Pca2_1 ZrO2 (001) slab in vacuum (6 cation layers), polar c axis, 1×2 cell, 2 OH⁻ on the P+ face and 2 H⁺ on the P− face, 2 Y_Zr + 1 V_O per 53 Å² cell, Y in the outermost cation layer of the P− face / PBEsol on r2SCAN+rVV10 geometries (remark: not checked against measurements; includes a lasting rearrangement of the host) / E_sol (from bixbyite Y2O3, releasing m-ZrO2) -0.324 eV per Y